First-principles data

When a surface O atom (bonded to 2 Zn, and to In of the adsorbate; 0.1 Å above the adsorbate-free surface's top heavy atom) beside the adsorbed product of the step O-InMe(dmp)* + H2O → O-In(OH)(dmp)* + CH4 (earlier: InMe2(dmp) binds at O-H and loses Me as CH4; dmp = 3-dimethylaminopropyl) on hydroxylated wurtzite ZnO(0001), with 5.6 bridging OH per nm² (coverage 0.92 per nm²) is calculated with r2SCAN ΔSCF on r2SCAN+rVV10 geometries (remark: its lab check passed, but had no case like this; the slab has an unscreened polarization field; the product may have lower forms), the final-state (screening) part of the O 1s shift (relative to the substrate's own line) is -0.17 eV.